Relaxed structures from a DFT study of these cases:
- bulk tetragonal (P42/nmc) ZrO2; clamped to the polar phase's lattice in its (100) plane, pseudocubic indices, fourfold axis in the plane along the polar phase's long axis
- bulk hcp Ru; stress-free
- a shorted capacitor of tetragonal (P42/nmc) ZrO2 (100) between Ru(0001) electrodes; 8 cation planes thick, clamped to the polar phase's lattice, pseudocubic indices, fourfold axis in the plane along the polar phase's long axis, hcp Ru strained to fit the film, abrupt single-domain model

They can include metastable forms, forms that only their symmetry keeps from distorting, and reference structures, such as a clean host or a free molecule. Many lattices were held, and may come from another functional. Learned potentials proposed many of the starting structures, and made any amorphous part.

A periodic stack of film and electrode (96 O, 78 Ru and 48 Zr atoms), relaxed in r2SCAN+rVV10 with its third lattice vector free:
222
Lattice="5.2694 5.0591 0 -5.2694 10.1181 0 -3.3285 0.35 33.973" pbc="T T T"
Zr 0.074 4.996 0.025
Zr 2.658 2.663 0.057
Zr 5.014 5.121 0.123
Zr 2.564 7.43 0.09
O -3.844 8.841 0.903
O -1.178 8.771 0.947
O 1.266 11.353 0.853
O 1.184 1.307 1.018
O -1.357 11.326 1.128
O -1.212 3.769 1.262
O 1.498 3.816 1.33
O 1.124 6.294 1.317
O 1.447 8.783 1.321
O 3.853 6.275 1.529
O -1.407 6.366 1.463
O -1.264 13.88 1.464
Zr -2.795 10.127 2.292
Zr 0.147 12.585 2.339
Zr 0.113 2.541 2.45
Zr -2.706 5.023 2.45
Zr 0.057 7.648 2.513
Zr 2.473 5.101 2.603
O -4.567 9.349 3.341
O -3.375 6.838 3.357
O -3.353 11.817 3.406
O 0.701 9.457 3.462
O 0.704 4.242 3.577
O 1.842 6.874 3.566
O -1.85 9.218 3.86
O -0.766 11.881 4.019
O -0.736 1.742 4.133
O -1.904 4.251 4.116
O 3.342 4.297 4.206
O -0.749 6.765 4.159
Zr -2.499 7.536 5.086
Zr -5.401 10.062 5.107
Zr -0.172 10.108 5.117
Zr -2.51 12.605 5.124
Zr -0.166 5.014 5.212
Zr 2.791 7.544 5.204
O -3.84 8.841 6.077
O 1.405 8.839 6.132
O -4.061 11.359 6.115
O 1.193 11.374 6.091
O 1.426 3.758 6.177
O 1.197 6.294 6.183
O -1.247 8.828 6.418
O -1.232 3.763 6.547
O -1.456 6.306 6.521
O 3.867 6.274 6.527
O -1.444 11.355 6.457
O -1.206 13.869 6.502
Zr 0.165 2.476 7.526
Zr -2.814 5.031 7.523
Zr 2.479 5.02 7.527
Zr 0.128 7.572 7.513
Zr -2.803 10.077 7.495
Zr 0.146 12.619 7.503
O 0.694 4.313 8.521
O -3.349 6.865 8.485
O 1.922 6.867 8.506
O -4.581 9.391 8.472
O 0.665 9.401 8.48
O -3.331 11.898 8.493
O -0.704 1.79 9.219
O -1.964 4.332 9.226
O 3.338 4.306 9.214
O -0.711 6.845 9.211
O -1.935 9.354 9.177
O -0.716 11.895 9.191
Zr -0.175 5.012 10.219
Zr -2.492 7.539 10.215
Zr 2.781 7.538 10.223
Zr -5.434 10.065 10.223
Zr -0.175 10.068 10.219
Zr -2.477 12.597 10.22
O 1.413 3.77 11.199
O -4.056 6.283 11.187
O 1.197 6.284 11.203
O -3.87 8.815 11.175
O 1.386 8.808 11.19
O -4.04 11.347 11.187
O -1.428 1.204 11.555
O -1.235 3.752 11.593
O -1.425 6.288 11.594
O -1.25 8.811 11.569
O -1.411 11.334 11.578
O -1.237 13.857 11.584
Zr 0.177 2.485 12.571
Zr -2.816 5.012 12.576
Zr 2.462 5.005 12.571
Zr 0.123 7.543 12.58
Zr -2.81 10.074 12.591
Zr 0.15 12.586 12.596
O 1.908 6.843 13.531
O -4.61 9.399 13.497
O 0.661 9.405 13.532
O 0.709 4.294 13.63
O -3.334 6.854 13.558
O -3.309 11.914 13.579
O -0.723 1.771 14.175
O -1.946 4.359 14.299
O -0.67 6.84 14.333
O -1.951 9.342 14.284
O -0.702 11.927 14.326
O -1.978 14.408 14.299
Zr -2.522 2.518 15.198
Zr -5.467 10.034 15.231
Zr -2.452 7.458 15.312
Zr -0.213 10.045 15.281
Zr -0.135 4.99 15.371
Zr -2.528 12.65 15.357
O 1.291 8.771 16.133
O -3.947 8.727 16.153
O -4.038 11.279 16.188
O -3.978 6.202 16.29
O 1.225 6.25 16.342
O -1.445 1.24 16.367
O 1.364 3.757 16.492
O -1.25 3.733 16.673
O -1.338 8.78 16.682
O -1.378 11.364 16.677
O -1.237 13.892 16.734
O -1.424 6.235 16.751
Zr -2.859 4.817 17.645
Zr -5.047 7.49 17.567
Zr -2.858 10.096 17.554
Zr 0.008 2.347 17.687
Zr 2.602 5.242 17.706
Zr 0.139 7.562 17.707
O 2.204 7.438 18.286
O 0.493 9.46 18.394
O -4.282 9.114 18.546
O -3.471 11.879 18.48
O -6.139 10.86 18.557
O -3.392 6.597 18.804
Ru -3.051 2.389 20.365
Ru -0.59 3.656 20.389
Ru 1.808 4.717 20.409
Ru -0.201 6.254 20.378
Ru -2.213 7.83 20.439
Ru 0.187 9.072 20.391
Ru -2.624 5.173 20.48
Ru -4.692 6.688 20.491
Ru -4.248 9.377 20.53
Ru -1.823 10.588 20.485
Ru -6.282 10.95 20.515
Ru -3.815 12.17 20.464
Ru -1.424 13.309 20.506
Ru -2.148 3.665 22.466
Ru 2.693 5.998 22.51
Ru -1.716 6.408 22.529
Ru 0.689 7.563 22.46
Ru -1.341 9.116 22.48
Ru -5.804 9.495 22.547
Ru -3.348 10.696 22.54
Ru -5.384 12.265 22.504
Ru -2.954 13.42 22.549
Ru 0.28 4.834 22.565
Ru -4.185 5.23 22.557
Ru -3.76 7.947 22.552
Ru -0.945 11.854 22.576
Ru -3.073 2.398 24.647
Ru -0.651 3.548 24.642
Ru -2.664 5.108 24.648
Ru -0.227 6.298 24.645
Ru 0.165 8.996 24.649
Ru 1.796 4.731 24.67
Ru -4.696 6.675 24.675
Ru -2.264 7.852 24.661
Ru -4.289 9.411 24.679
Ru -1.86 10.565 24.696
Ru -6.317 10.963 24.664
Ru -3.892 12.116 24.683
Ru -1.453 13.29 24.706
Ru -2.575 0.948 26.824
Ru -2.173 3.659 26.818
Ru 0.256 4.827 26.816
Ru -4.197 5.21 26.824
Ru -1.76 6.381 26.805
Ru 0.663 7.553 26.81
Ru -3.788 7.942 26.836
Ru -1.353 9.11 26.814
Ru -5.816 9.498 26.847
Ru -0.953 11.838 26.848
Ru -5.411 12.227 26.833
Ru -2.977 13.397 26.842
Ru -3.384 10.669 26.854
Ru -2.282 7.829 28.946
Ru -3.097 2.376 28.969
Ru -0.677 3.519 28.973
Ru -2.69 5.086 28.971
Ru -0.255 6.271 28.952
Ru -4.71 6.661 28.953
Ru 0.15 8.979 28.971
Ru -4.312 9.399 28.991
Ru -1.882 10.566 28.989
Ru -6.334 10.943 28.952
Ru -3.898 12.125 28.969
Ru -3.482 14.842 28.962
Ru -6.736 8.22 29.058
Ru -2.533 0.9 31.024
Ru -2.208 3.622 31.038
Ru 0.248 4.753 30.967
Ru -4.244 5.234 31.001
Ru -1.789 6.375 30.968
Ru 0.667 7.467 31.034
Ru -3.823 7.951 30.991
Ru -1.409 9.104 30.985
Ru -5.461 12.112 31.046
Ru -6.244 6.762 31.096
Ru -3.433 10.72 31.094
Ru -2.965 13.42 31.071
Ru -5.819 9.447 31.21
O -4.821 6.209 32.885
O -2.353 3.762 33.034
O 0.439 4.33 32.961
O -1.864 6.467 32.95
O -1.649 9.262 32.97
O 0.87 7.068 33.059
Zr -3.203 10.314 33.838
Zr -5.806 7.802 33.941
